{"compound": "NbC", "space_group": "Fm-3m", "system": "dissolved Pd, rich limits set by the pure elements or spontaneous vacancies, ignoring other compounds", "method": "optB86b-vdW on r2SCAN geometries", "remark": "the same calculation in r2SCAN missed its lab check; this route is in doubt", "equilibrium activation energy Q for diffusion via Nb vacancies in the Nb-rich limit, measured from its lowest-energy site [eV]": 7.94, "equilibrium activation energy Q for diffusion via C vacancies in the Nb-rich limit, measured from its lowest-energy site [eV]": 3.02, "equilibrium activation energy Q for diffusion via Nb vacancies in the C-rich limit, measured from its lowest-energy site [eV]": 7.57, "equilibrium activation energy Q for diffusion via C vacancies in the C-rich limit, measured from its lowest-energy site [eV]": 3.14}
{"compound": "NbSi2", "space_group": "P6_222, hexagonal", "system": "Fe impurity, element-rich limits at μi = μi(pure element) or where a vacancy formation energy reaches zero, other compounds neglected", "method": "r2SCAN", "remark": "this method missed its lab check; this route is in doubt", "equilibrium activation energy Q for diffusion via Nb vacancies in the Nb-rich limit, measured from its lowest-energy site [eV]": 10.24, "equilibrium activation energy Q for diffusion via Nb vacancies in the Si-rich limit, measured from its lowest-energy site [eV]": 6.90}